the reaction Al(CH3)2Cl* → Al(CH3)2* + Cl* on Al-terminated Al3Ti(110) precovered with 3.6 CH3CH(CH3)O per nm², 1.4 nm² cell; harmonic transition-state theory on r2SCAN+rVV10//rev-vdW-DF2 (remark: the same calculation in rev-vdW-DF2 missed its lab check on clean surfaces' barriers; the layer rearranges into a higher form than its reference, and a lower one may exist; an adsorbed state may be short-lived; the saddle has no imaginary mode on a rigid slab; may be too fast, as any rise to the separated fragments isn't counted); log10 of the forward rate constant in s⁻¹ at 200 °C: 6.2; log10 of the forward rate constant in s⁻¹ at 300 °C: 7.2; log10 of the forward rate constant in s⁻¹ at 400 °C: 7.9
the reaction Ru(EtCp)(dmpd)* → Ru(dmpd)* + (EtCp)* on Ru(10-15) precovered with 5.9 CO per nm², 1.69 nm² cell, dmpd: 2,4-dimethylpentadienyl; harmonic transition-state theory on RPBE//rev-vdW-DF2 (remark: no saddle was found on the path; may be too fast, as any rise to the separated fragments isn't counted; the reactant is unbound in this method, so this means little); log10 of the forward rate constant in s⁻¹ at 200 °C: 13.0; log10 of the forward rate constant in s⁻¹ at 300 °C: 13.1; log10 of the forward rate constant in s⁻¹ at 400 °C: 13.1
the reaction Ni(tmeda)Cl* + AlH(CH3)2Cl* → NiH(tmeda)Cl* + Al(CH3)2Cl* on Al-terminated NiAl(100), tmeda: tetramethylethylenediamine; harmonic transition-state theory on RPBE//rev-vdW-DF2 (remark: a bond is so stretched that an adsorbate may be little more than its pieces; the barrier may be far too high, as the path may not begin at the reactant's lowest pose; no saddle, as the path falls straight to the products); log10 of the forward rate coefficient in s⁻¹ per surface site at 200 °C, for unit coverages of the reactants: 3.1; log10 of the forward rate coefficient in s⁻¹ per surface site at 300 °C, for unit coverages of the reactants: 4.6; log10 of the forward rate coefficient in s⁻¹ per surface site at 400 °C, for unit coverages of the reactants: 5.7
the reaction cyclo[C(CH3)CH(O)CHCHCH]* → (MeCp)* + O* on Ir(100); harmonic transition-state theory on r2SCAN+rVV10//rev-vdW-DF2 (remark: the same calculation in rev-vdW-DF2 missed its lab check on barriers); log10 of the forward rate constant in s⁻¹ at 200 °C: 5.8; log10 of the forward rate constant in s⁻¹ at 300 °C: 7.1; log10 of the forward rate constant in s⁻¹ at 400 °C: 8.1; log10(k_rev/s⁻¹) at 300 °C, per site at unit coverages: -0.7
reaction Cu(P(CH3)3)(Cp)* + H* → Cu(P(CH3)3)* + CpH* on Al-terminated θ-CuAl2(001) precovered with 16.4 H per nm², periodic surface cell of 1.83 square nanometres; harmonic transition-state theory on rev-vdW-DF2 (remark: this method missed its lab check on clean surfaces' barriers; the surface itself rearranges; the layer rearranges into a higher form than its reference, and a lower one may exist; the barrier may be too high, as the path starts above the reactants' lowest state; may include a further rebuilding of the surface; DFT didn't follow the whole path; may be too fast, as any rise to the separated fragments isn't counted); log10 of the forward rate coefficient in s⁻¹ per surface site at 200 °C, for unit coverages of the reactants: 5.5; log10 of the forward rate coefficient in s⁻¹ per surface site at 300 °C, for unit coverages of the reactants: 7.1; log10 of the forward rate coefficient in s⁻¹ per surface site at 400 °C, for unit coverages of the reactants: 8.2
cleavage of bromine from surface-bound SiH2Br2, with SiH2Br and Br both staying adsorbed, on Mo5Si3(110) terminated by silicon; harmonic transition-state theory on r2SCAN+rVV10//rev-vdW-DF2 (remark: the same calculation in rev-vdW-DF2 missed its lab check on barriers; it probably has a faster way to split); log10 of the forward rate constant in s⁻¹ at 200 °C: 4.3; log10 of the forward rate constant in s⁻¹ at 300 °C: 5.7; log10 of the forward rate constant in s⁻¹ at 400 °C: 6.8; log10(k_rev/s⁻¹) at 300 °C, per site at unit coverages: -3.2; log10 of the reactive sticking coefficient at 300 °C: 0.0
surface reaction AlH(CH2CHCH2)_ads → AlH_ads + CH2CHCH2_ads on Ni2Al3(10-11), Al termination; harmonic transition-state theory on optB88-vdW//rev-vdW-DF2 (remark: the same calculation in rev-vdW-DF2 missed its lab check on barriers; the saddle has no imaginary mode on a rigid slab; the barrier may be too low, as DFT didn't follow the whole path; the barrier may be far too high, as the path may not begin at the reactant's lowest pose); log10 of the forward rate constant in s⁻¹ at 200 °C: 6.3; log10 of the forward rate constant in s⁻¹ at 300 °C: 7.6; log10 of the forward rate constant in s⁻¹ at 400 °C: 8.6; log10(k_rev/s⁻¹) at 300 °C, per site at unit coverages: 4.0
the reaction Zr(C2H4)CpCl2* → ZrCpCl2* + C2H4* on Al-terminated D023-ZrAl3(110); harmonic transition-state theory on RPBE//rev-vdW-DF2; log10 of the forward rate constant in s⁻¹ at 200 °C: 12.4; log10 of the forward rate constant in s⁻¹ at 300 °C: 12.5; log10 of the forward rate constant in s⁻¹ at 400 °C: 12.5; log10(k_rev/s⁻¹) at 300 °C, per site at unit coverages: 6.0